Simulation summary

* AlH2⁺ + H + 2e⁻ channel in electron ionization of gaseous AlH3: r²SCAN-D4//ωB97X-D3(BJ) (remark: not checked against measurements) 0 K thermochemical limit for the reaction 10.69 eV
* amorphous InGaZnO4 (cooled at 3 K/ps), O atom (bonded to 1 In and 2 Ga; 2.65 Å from the defect) at an O vacancy holding two H (charge +2; as one H on metal and a hydroxyl; the missing O was bonded to 2 In and 1 Zn; nearest metals In at 2.1 Å, Zn at 2.1 Å, In at 2.2 Å, Ga at 2.9 Å and Zn at 3.4 Å): r²SCAN (remark: not checked against measurements; a learned potential made the glass; without the cell's charged background, about 0.2 eV higher per unit of positive charge; with the core hole its sign may differ) O 1s XPS binding energy shift (initial-state approximation) referenced to the mean of all O sites in the defect-free film 0.15 eV, initial-state ΔBE(O 1s) vs. the same atom without the defect 0.23 eV
* gas-phase dissociation Si(OH)(OMe)2⁻ → Si(OMe)2 + OH⁻: ωB97M-V//ωB97X-D3(BJ) (remark: not checked against measurements) energy change on dissociation at 0 K 3.02 eV
* one added water molecule (whole or as two hydroxyls) in amorphous In-Ga oxide (In:Ga = 2:1), at a site beside a void where it rests at charge 0 as a whole molecule, with O bonded to In at 2.39 Å, Fermi level at the conduction band minimum, against water vapour: HSE (remark: a learned potential made the glass; not checked against measurements, and a related check on crystals missed; without dispersion; one site in one model) energy of formation for charge state 0 -0.37 eV
* lattice diffusion of Ga in fcc Au: GGA-PBEsol (remark: the same calculation in r2SCAN missed its lab check) diffusion barrier of the Ga_AuV_Au pair 0.47 eV
* the reaction Ir(CH2CHCH2)* → Ir* + CH2CHCH2* on Ir(211): r²SCAN+rVV10//rev-vdW-DF2 (remark: this method puts whole depositions too far uphill) surface reaction energy ΔE, each adsorbate in its own cell -0.25 eV
* non-crystalline Ga2O3, O atom (neighbours Ga at 1.84 Å (which has 4 O), Ga at 1.96 Å (5 O), Ga at 2.04 Å (4 O); 2.48 Å from the defect) at an O vacancy (charge 0; the missing O was bonded to 3 Ga; nearest metals Ga at 1.4 Å, Ga at 1.6 Å, Ga at 2.1 Å, Ga at 3.0 Å and Ga at 3.4 Å): r²SCAN ΔSCF (remark: not checked against measurements; a learned potential made the glass) O 1s core-level binding energy shift relative to the O average in the defect-free film -0.10 eV
* wurtzite GaN alloyed with Mg and Ti at 12.5% and 12.5% of the cation sites, respectively, stress-free, Ga36Mg6Ti6N48 SQS supercell, one configuration: r²SCAN+rVV10 (Z*11 + Z*22)/2 of Ga, mean, with axis 3 along c 2.70 e, mean Born dynamical charge of Ga along [0001] or [001] (c axis) 2.82 e, (Z*11 + Z*22)/2 of Ti, mean, with axis 3 along c 3.47 e, mean Born dynamical charge of Ti along [0001] or [001] (c axis) 3.81 e, (Z*11 + Z*22)/2 of Mg, mean, with axis 3 along c 1.89 e, mean Born dynamical charge of Mg along [0001] or [001] (c axis) 2.10 e